At the HSE06 hybrid DFT level, the (110) surface of Ti3Cu2Al4 [C2/m] (11.2 Å film) shows a work function of 4.0 eV.